{"compound": "Ge1 In1 O7 Sc1 Si1", "space_group": "C2, no. 5", "system": "ordered C2 structure with 0% unlike-atom pairs", "method": "r²SCAN", "formation enthalpy [eV atom⁻¹]": -2.66}